Computed values

zinc blende BiGa
functional: derived from the RPA on a second structure type (on r2SCAN's orbitals)
unsigned energy difference vs. the rock salt polymorph (RPA): 120 meV/atom

wurtzite InP (space group P63mc)
functional: derived from the RPA on a second structure type (on r2SCAN's orbitals)
unsigned energy difference vs. the rock salt polymorph (RPA): 244 meV/atom

BaO (space group P63/mmc)
functional: derived from the RPA on a second structure type (on r2SCAN's orbitals)
unsigned energy difference vs. the rock salt polymorph (RPA): 59 meV/atom

2H-GaAs
functional: derived from the RPA on a second structure type (on r2SCAN's orbitals)
unsigned energy difference vs. the rock salt polymorph (RPA): 392 meV/atom

zinc blende MgTe
functional: derived from the RPA on a second structure type (on r2SCAN's orbitals)
unsigned energy difference vs. the rock salt polymorph (RPA): 49 meV/atom

wurtzite GaP
functional: derived from the RPA on a second structure type (on r2SCAN's orbitals)
unsigned energy difference vs. the rock salt polymorph (RPA): 485 meV/atom

zinc blende BiIn
functional: derived from the RPA on a second structure type (on r2SCAN's orbitals)
unsigned energy difference vs. the rock salt polymorph (RPA): 37 meV/atom